Computed values

At the GGA-PBEsol level, Mg3BN3 [P63/mmc] shows a static dielectric constant of 9.3.
According to r2SCAN+D3(BJ), CaAgPO4 [I-4, tetragonal] has a static dielectric constant of 6.7.
At the r²SCAN level, Cs2MgBrClI2 [Immm, orthorhombic] shows a static dielectric constant of 8.8.
According to r²SCAN, NiHgF6 [R-3, rhombohedral] has a static dielectric constant of 8.0.